Computed values

Formula  Symmetry  Case  Theory  Remark  Result
orthorhombic PtRb2S2  Immm  Au at the Pt position, 14.3% Au-doped  PBE0@PBE  -  computed gap between filled and empty levels 1.677 eV; net spin moment of the cell 0.999 μB; largest spin moment on one atom 0.264 μB
chalcopyrite-type SnZnP2  -  neutral P vacancy, 32-site supercell  HSE06  -  computed gap between filled and empty levels 0.208 eV; largest spin moment on one atom 0.093 μB
HgCd2S2Se  P3m1  In substituting for Cd (next to 3 S and 1 Se), 25% In  PBE  -  computed gap between filled and empty levels 0.000 eV
alpha-quartz GeO2  P3221  N substituting for O, 16.7% N  HSE06@PBE  -  computed gap between filled and empty levels 2.795 eV; net spin moment of the cell 1 μB; largest spin moment on one atom 0.310 μB
In3Al2As3Sb2  Cm  -  HSEsol  -  computed gap between filled and empty levels 0.175 eV
wurtzite GaSb  P63mc  -  PBE  -  computed gap between filled and empty levels 0.000 eV
stannite HgCu2SiTe4  I-42m  Sb at the Hg position, 1 out of 4  B3LYP  -  computed gap between filled and empty levels 0.000 eV
grattarolaite (Fe3PO7)  R3m  Cl substituting for O (1-fold site), 1 in 21  PBEsol  not the ground state; doubtful  computed gap between filled and empty levels 0.000 eV
tetragonal SnSi2C3  I-4m2  neutral C self-interstitial, 30-site supercell  HSE06  doubtful: the moment doesn't fit the electron count, so bands are partly filled on this k-mesh  computed gap between filled and empty levels 0.000 eV; net spin moment of the cell 1.498 μB; largest spin moment on one atom 0.263 μB
tetragonal Zn3HgS4  P-4m2  Bi at the S position (next to 4 Zn), +1.2% biaxial strain in the (001) plane (indexed on the ordered cell), 1 in 16  PBE+D4  -  computed gap between filled and empty levels 0.000 eV
Al2PAs  P3m1  neutral As vacancy (site 2 of 2), 32-atom cell  PBEsol+D3(BJ)  doubtful: the moment doesn't fit the electron count, so bands are partly filled on this k-mesh  computed gap between filled and empty levels 0.000 eV
hexagonal ZnHgTe2  P6_3mc  neutral Zn vacancy, 32-site supercell  PBEsol  -  computed gap between filled and empty levels 0.000 eV